First-principles data

[r²SCAN] Sc4FeZn3 (P4/mmm), (110) surface, 11.3 Å film: density of states within about 0.2 eV of the Fermi level = 0.800 states/eV per atom, spin polarisation near the Fermi level = -14.72 %, largest spin moment on one atom = 2.855 μB
[HSE] AgCu4Al2, (100) film, thickness: approx. 8 Å, indexing: ordered cell, substitution: Ni for outermost Ag: density of states within about 0.2 eV of the Fermi level = 0.293 states/eV per atom
[HSE06+D3(BJ)] ordered Hf0.5Zr0.25Ti0.25Te2 (C2/m), sheet, 1L: density of states within about 0.2 eV of the Fermi level = 0.191 states/eV per atom
[GGA-PBEsol] Ba6CaMg(100) (I4/mmm), t_film = 12.7 Å: density of states within about 0.2 eV of the Fermi level = 1.569 states/eV per atom
[LDA] RhBi4 (P4/nbm): density of states within about 0.2 eV of the Fermi level = 0.552 states/eV per atom
[BEEF-vdW] PtAg5(10-10) (P-62m), t_film = 8.5 Å: density of states within about 0.2 eV of the Fermi level = 0.312 states/eV per atom
[MGGAC] LaPdAuSn2 (P4/nmm): density of states within about 0.2 eV of the Fermi level = 0.378 states/eV per atom
[GGA-PBEsol] LaPt (Fm-3m), (110) surface, 4.2 Å film: density of states within about 0.2 eV of the Fermi level = 0.897 states/eV per atom
[r²SCAN] FeCo6Ni2 (Immm): density of states within about 0.2 eV of the Fermi level = 0.898 states/eV per atom, spin polarisation near the Fermi level = -69.60 %, largest spin moment on one atom = 2.948 μB
[LDA] Ca4Zn2Al (R-3m): density of states within about 0.2 eV of the Fermi level = 0.748 states/eV per atom, shear modulus (Hill average) = 18.26 GPa, Young's modulus (Hill average) = 46.79 GPa, elastic constant C11 = 62.05 GPa, elastic constant C12 = 35.52 GPa, elastic constant C13 = 14.76 GPa
[HISS] HfPdIn(10-10) (P-62m), t_film = 19.7 Å: density of states within about 0.2 eV of the Fermi level = 0.343 states/eV per atom
[GGA-PBEsol] NbRu3 (I4/mmm): density of states within about 0.2 eV of the Fermi level = 1.044 states/eV per atom, mean Fermi velocity = 4.684 10⁵ m/s
[HISS] LuZn2 (Imma), (110) surface, 7.3 Å film: density of states within about 0.2 eV of the Fermi level = 0.397 states/eV per atom
[HSE] TaNbPd(100) (P4/nmm), t_film = 4.9 Å: density of states within about 0.2 eV of the Fermi level = 0.750 states/eV per atom
[vdW-DF2] ZrRhGa(10-10) (P-62m), t_film = 6.2 Å: density of states within about 0.2 eV of the Fermi level = 1.059 states/eV per atom
[r²SCAN+rVV10] Ni3Al2 (Fdd2), (100) surface, 8.4 Å film: density of states within about 0.2 eV of the Fermi level = 0.646 states/eV per atom
[HSE12s] NbFe4B2(100) (Cmmm), t_film = 5.0 Å: density of states within about 0.2 eV of the Fermi level = 0.405 states/eV per atom, spin polarisation near the Fermi level = 14.55 %, largest spin moment on one atom = 3.314 μB
[r²SCAN] La4Pd2Sn5(110) (C2/m), t_film = 12.9 Å: density of states within about 0.2 eV of the Fermi level = 0.624 states/eV per atom
[GGA-PBEsol] Ta3W2Mo (P2/m): density of states within about 0.2 eV of the Fermi level = 0.706 states/eV per atom, shear modulus (Hill average) = 91.94 GPa, Young's modulus (Hill average) = 246.2 GPa, Poisson's ratio (Hill average) = 0.339, longitudinal speed of sound in a polycrystal = 4.727 km/s, transverse speed of sound in a polycrystal = 2.332 km/s
[GGA-PBEsol] Ru3Rh (Imm2): density of states within about 0.2 eV of the Fermi level = 0.876 states/eV per atom, mean Fermi velocity = 5.252 10⁵ m/s, shear modulus (Hill average) = 185.9 GPa, Young's modulus (Hill average) = 470.8 GPa, Poisson's ratio (Hill average) = 0.267, longitudinal speed of sound in a polycrystal = 6.801 km/s
[N12] Ba2Ag(101) (I4/mmm), t_film = 11.7 Å: density of states within about 0.2 eV of the Fermi level = 1.155 states/eV per atom
[HSE] Ag3Ga2(0001) (R-3), t_film = 10.7 Å: density of states within about 0.2 eV of the Fermi level = 0.235 states/eV per atom
[HSE] Hf3Ru2Ir(101) (P4/mmm), t_film = 9.2 Å: density of states within about 0.2 eV of the Fermi level = 0.340 states/eV per atom
[GGA-PBEsol] Sc4RuCu2Ga (R-3m), (10-10) surface, 5.3 Å film: density of states within about 0.2 eV of the Fermi level = 0.788 states/eV per atom
[optB88-vdW] CoPt3 (R-3m): density of states within about 0.2 eV of the Fermi level = 1.141 states/eV per atom, mean Fermi velocity = 4.076 10⁵ m/s, spin polarisation near the Fermi level = -23.01 %, largest spin moment on one atom = 1.927 μB [experiment: CoPt3 (L1_2 ordered, Pm-3m): ordered moment = 1.64 μB (for Co, bulk, chemically ordered, polarized neutron scattering)]
[r²SCAN+rVV10] NbNi4(100) (Imma), t_film = 7.6 Å: density of states within about 0.2 eV of the Fermi level = 0.952 states/eV per atom
[rev-vdW-DF2] SrMgGaGe2(100) (I-4m2), t_film = 8.6 Å: density of states within about 0.2 eV of the Fermi level = 0.450 states/eV per atom
[GGA-PBEsol] Au5Cu4Ga2(100) (C2/m), t_film = 8.5 Å: density of states within about 0.2 eV of the Fermi level = 0.308 states/eV per atom
[r²SCAN] La2AlSi (Pmc2_1): density of states within about 0.2 eV of the Fermi level = 0.920 states/eV per atom
[BEEF-vdW] Rh2ZnGe(110) (P4/mmm), t_film = 4.2 Å: density of states within about 0.2 eV of the Fermi level = 0.669 states/eV per atom
[HSE] Nb6NiCu(100) (I4/mmm), t_film = 6.9 Å: density of states within about 0.2 eV of the Fermi level = 0.818 states/eV per atom
[GGA-PBEsol] Y5Ir2, (001) film, ~7 Å thick, outermost Ir replaced by Co: density of states within about 0.2 eV of the Fermi level = 1.115 states/eV per atom